When hexagonal WSe$_2$ [P$\bar{6}$m2, No. 187] is calculated with r2SCAN+SOC (remark: The undoped crystal's own electrons and holes change the coefficient by 10 μV/K or more up to 10¹⁸ per cm³ at 900 K, and the second set's often at heavier doping and lower temperature too. Those values hang on the gap, and on giving electrons and holes the same relaxation time. r2SCAN usually makes a gap too narrow. HSE06 gives these bands a gap of 1.46 eV), the intrinsic thermopower at 600 K with a scattering rate proportional to the density of states is 87 μV/K and the intrinsic thermopower at 900 K with a scattering rate proportional to the density of states is 120 μV/K.
We ran HSE06+SOC on monoclinic Ga$_2$Te$_2$Se [Cc, No. 9] and found that its intrinsic thermopower at 900 K with a scattering rate proportional to the density of states is -286 μV/K.
We ran r2SCAN+SOC on trigonal Zn$_2$Cu$_2$Ca$_3$P$_4$ [P$\bar{3}$m1, No. 164] (remark: The undoped crystal's own electrons and holes change the coefficient by 10 μV/K or more up to 10¹⁸ per cm³ at 300 K, up to 10¹⁹ at 600 K and up to 10²⁰ at 900 K, and the second set's often at heavier doping and lower temperature too. Those values hang on the gap, and on giving electrons and holes the same relaxation time. r2SCAN usually makes a gap too narrow. HSE06 gives these bands a gap of 0.64 eV) and found that its intrinsic thermopower at 300 K with a scattering rate proportional to the density of states is 295 μV/K, its intrinsic thermopower at 600 K with a scattering rate proportional to the density of states is 211 μV/K and its intrinsic thermopower at 900 K with a scattering rate proportional to the density of states is 174 μV/K.
We ran r2SCAN+SOC on orthorhombic Ce(SO$_4$)$_2$·4H$_2$O [Fddd, No. 70] (remark: The undoped crystal's own electrons and holes change the coefficient by 10 μV/K or more up to 10¹⁸ per cm³ at 900 K, and the second set's often at heavier doping and lower temperature too. Those values hang on the gap, and on giving electrons and holes the same relaxation time. r2SCAN usually makes a gap too narrow. HSE06 gives these bands a gap of 2.56 eV; The holes are so heavy that they may hop rather than move in bands, which the calculation assumes) and found that its intrinsic thermopower at 900 K with a scattering rate proportional to the density of states is 808 μV/K.
We ran HSE06+SOC on tetragonal LuB$_2$C$_2$ [P4/mbm, No. 127] and found that its intrinsic thermopower at 300 K with a scattering rate proportional to the density of states is 1 μV/K, its intrinsic thermopower at 600 K with a scattering rate proportional to the density of states is 2 μV/K and its intrinsic thermopower at 900 K with a scattering rate proportional to the density of states is 2 μV/K.
We ran r2SCAN+SOC on monoclinic MoTe$_2$ [P2$_1$/m, No. 11] (remark: The undoped crystal's own electrons and holes change the coefficient by 10 μV/K or more up to 10²⁰ per cm³ at 300 K, up to 10²¹ at 600 K and up to 10²¹ at 900 K, and the second set's often at heavier doping and lower temperature too. Those values, of which some even have their sign reversed, hang on the overlap, and on giving electrons and holes the same relaxation time. r2SCAN can close a real gap. HSE06 gives these bands no gap) and found that its intrinsic thermopower at 300 K with a scattering rate proportional to the density of states is -62 μV/K, its intrinsic thermopower at 600 K with a scattering rate proportional to the density of states is -43 μV/K and its intrinsic thermopower at 900 K with a scattering rate proportional to the density of states is -15 μV/K.
We ran r2SCAN+SOC on monoclinic LaSiP$_3$ [P2$_1$/c, No. 14] (remark: The undoped crystal's own electrons and holes change the coefficient by 10 μV/K or more up to 10¹⁸ per cm³ at 900 K, and the second set's often at heavier doping and lower temperature too. Those values hang on the gap, and on giving electrons and holes the same relaxation time. r2SCAN usually makes a gap too narrow. HSE06 gives these bands a gap of 1.27 eV) and found that its intrinsic thermopower at 600 K with a scattering rate proportional to the density of states is -679 μV/K and its intrinsic thermopower at 900 K with a scattering rate proportional to the density of states is -395 μV/K.
We ran r2SCAN+SOC on Ag3VSe2S2 [Cmm2] (remark: The undoped crystal's own electrons and holes change the coefficient by 10 μV/K or more up to 10¹⁸ per cm³ at 600 K and up to 10¹⁹ at 900 K, and the second set's often at heavier doping and lower temperature too. Those values hang on the gap, and on giving electrons and holes the same relaxation time. r2SCAN usually makes a gap too narrow. HSE06 gives these bands a gap of 1.57 eV) and found that its intrinsic thermopower at 600 K with a scattering rate proportional to the density of states is 650 μV/K and its intrinsic thermopower at 900 K with a scattering rate proportional to the density of states is 455 μV/K.